Computed values

crystal & symmetry & case & theory & share of the lattice thermal conductivity that is tunnelling between modes at 600 K by the Boltzmann equation in a learned potential [%] & share of the heat-carrying phonons' scattering that is by four-phonon collisions at 600 K by the Boltzmann equation in a learned potential [%] & free path beyond which half of the heat is carried at 600 K by the Boltzmann equation in a learned potential [nm] & lattice thermal conductivity along a at 600 K by the Boltzmann equation in a learned potential [W/(m K)] & lattice thermal conductivity along b at 600 K by the Boltzmann equation in a learned potential [W/(m K)] & lattice thermal conductivity along c at 600 K by the Boltzmann equation in a learned potential [W/(m K)] \\
\hline
BaCr2Si2O7 & Pnma, No. 62 & temperature: 600 & Boltzmann equation in PET-OMat, on a structure that the potential relaxed and DFT didn't & 45.54 & 15.1 & 3.1 & 0.96 & 1.77 & 1.42 \\